DFT results

Formula; Space group; Case; Method; Result
SmNbO4; C2/c; -; r2SCAN+rVV10; "energy separation to the next conduction band at the CBM 0.41 eV; closest approach in energy of the top valence band to the next lower band around the VBM 0.13 eV; smallest principal effective mass of holes 1.24 m₀; largest principal effective mass of holes 6.02 m₀; magnitude of the exchange splitting of the valence band edge 0.00 eV; energy separation between the highest and second-highest valence bands at the VBM k-point 0.34 eV"
GaSiSe3; P-31m, No. 162; -; r2SCAN+rVV10; "crystal density 4.82 g/cm³; ΔE vs. competing phases 58 meV per atom; atomization energy per atom 3.71 eV per atom"
V2FeB2; P4/mbm, No. 127; neutral iron-site vacancy, iron-rich environment; r2SCAN meta-GGA; formation energy 2.68 eV
Fe5Ni2ZnSb16; P2/m, No. 10; -; r2SCAN meta-GGA; net spin moment 0.00 μB/atom
Pb7HfSn8Te16 (11-1) surface; P1, No. 1; -; r2SCAN meta-GGA; surface energy per unit area 0.17 J/m^2
Co10GaB3; Fm-3m, No. 225; boron interstitial; r2SCAN meta-GGA; "E_b of one added B atom -0.08 eV; excess volume of the cell with one added B atom over the pristine cell 1.5 Å^3; net cell magnetic moment change ΔM for one added B atom -2.53 μB"
CuCrO4; Cmcm, No. 63; -; r2SCAN+U; volume 11.8 Å^3/atom
HfPdAu2; Pmmn, No. 59; -; r2SCAN meta-GGA; volume 17.2 Å^3/atom